Computed values

formula	symmetry	system	method	remark	highest Γ-point phonon frequency [cm⁻¹]
silver tetrachloroaurate	C2/c	-2% (001) biaxial strain	r2SCAN+D3(BJ)	without LO-TO splitting	352
ordered Mg0.4Cd0.6S0.6Te0.4	R3m	+1.6% [11-20] uniaxial strain	DFT-PBEsol	without LO-TO splitting	361